First-principles data

Formula & System & Theory & Remark & Isotropic part of the ¹¹⁵In hyperfine tensor [MHz] & Principal ¹¹⁵In hyperfine coupling constant of least magnitude [MHz] & Principal value of A(¹¹⁵In) with the second-largest magnitude [MHz] & ¹¹⁵In hyperfine coupling tensor principal component (largest in magnitude) [MHz] \\
\hline
amorphous phase of InGaZnO$_4$ (270 K/ps quench) & In atom (neighbours O at 2.05, 2.05, 2.13, 2.33 and 2.34 Å; nearest metal Zn at 2.91 Å; 7.47 Å from the defect) at an O vacancy holding one H (charge 0; as H on metal; the missing O was bonded to 1 In, 1 Ga and 1 Zn; nearest metals Zn at 1.4 Å, Ga at 2.0 Å, In at 3.0 Å, In at 3.2 Å and Ga at 3.3 Å) & HSE06 on r²SCAN geometries & not checked against measurements; a learned potential made the glass; it may ionize in a larger cell; this method's Ga and In couplings were 30 to 70% too small in two measured radicals; the isotropic part lacks core polarization; this form is never the stable one in HSE06 & 110 & 107 & 108 & 115 \\